Computed values

Pt4Ir2Rh3 in No. 12 | r²SCAN | free-carrier plasma energy without interband screening 6.51 eV | lowest of the three principal unscreened plasma energies 5.83 eV | localised surface plasmon Q factor (−ε1/ε2) for 633 nm light 0.96 | total solar absorptance of an opaque surface 18 % | visible light transmission (VLT) through a 10 nm film 11 % | energy width ΔE of the hyperbolic window 0.00 eV
Sn3AlPd4La2 in No. 115 | r²SCAN | dNN(Pd–Al) 2.62 Å | dNN(Pd–Sn) 2.62 Å | dNN(La–Sn) 3.45 Å
GaBa2O3F in No. 129 | r²SCAN | dNN(Ga–O) 1.89 Å | dNN(Ba–O) 2.67 Å | dNN(Ba–F) 2.76 Å
Ga2PtIrCa in No. 129 | r²SCAN | elastic stiffness C11 161 GPa | elastic stiffness C12 88.2 GPa | elastic stiffness C13 110 GPa | elastic stiffness C33 163 GPa | elastic stiffness C44 29.8 GPa | elastic stiffness C66 40.9 GPa